[PBEsol] AlTlPAs (P3m1, no. 156): min. optical phonon freq. at Γ (imag. as negative) = 46.52 1/cm